First-principles data

Compound & Case & Functional & net Bader charge of the zinc atom in the ground state [e] & Bader charge of Zn with the core hole (hole charge included) [e] \\
\hline
bare zinc-blende ZnS(110) & surface Zn atom (bonded to 3 S, and to Cl of the adsorbate; 0.3 Å below the adsorbate-free surface's top heavy atom) beside intact adsorbed HfCl4, θ = 0.82 nm⁻² & r2SCAN on r2SCAN+rVV10 geometries & 0.97 & 1.47 \\